Q: What does RPA@PBEsol//r2SCAN+rVV10 give for acetic acid adsorbed on Ru(0001), with a quarter layer of O in hcp hollows (2×2) (molecular adsorbate, areal density 0.99 nm⁻²) (remark: not checked against measurements)?
A: The adsorption energy E_ads (negative = exothermic) is -1.06 eV.

Task: estimate the r2SCAN ΔSCF on HSE06 geometries result for an O atom (bonded to 4 Zr at 2.05 to 2.57 Å; 4.8 Å into the amorphous ZrO2 from the interface) in a stack of amorphous ZrO2 on an amorphous SiO2 substrate (remark: atoms' shifts narrowly missed their lab check; one small model of the interface).
Answer: O 1s core-level shift with respect to the mean binding energy in the a-ZrO2 interior -0.02 eV